Computed values

We ran LDA on Ruddlesden-Popper Sr3Ti2O7 ((001) film at -3% biaxial strain, space group Ccce, the ideal Ruddlesden-Popper cell's axes a ≤ b) (remark: the same calculation in r2SCAN+rVV10 missed its lab check; r2SCAN+rVV10 missed a lab check of how strain shifts anatase's soft mode) and found that its soft-mode frequency (E ∥ a) is 209 1/cm, its soft-mode frequency along the b axis is 209 1/cm, its soft-mode frequency along the c axis is 226 1/cm, its proportion of the ionic dielectric response along a arising from the soft phonon is 0.14, its fraction of the b-axis ionic permittivity due to the soft mode is 0.14 and its fractional soft-mode contribution to ε_ion along c is 0.37.

We ran HSE06 + Boltzmann transport with a constant relaxation time on La3Pt4Zn4 in Immm (r2SCAN structure, axes a < b < c) (remark: the same calculation in r2SCAN missed its lab check on Hall coefficients for a constant mean free path; the mean Hall coefficient's sign depends on the scattering that is assumed; so anisotropic that a polycrystal's value can lie far from the mean) and found that its ordinary low-field Hall coefficient RH for B ∥ a at 295 K (negative for electrons) is 5.95 ×10⁻¹⁰ m³/C, its weak-field ordinary Hall coefficient at 295 K with the magnetic field along the b axis is -0.387 ×10⁻¹⁰ m³/C, its 295 K low-field ordinary Hall coefficient (B along c, electrons negative, holes positive) is -0.129 ×10⁻¹⁰ m³/C and its 295 K ordinary Hall coeff. (low field, avg. over directions, − for electrons, + for holes) is 1.81 ×10⁻¹⁰ m³/C.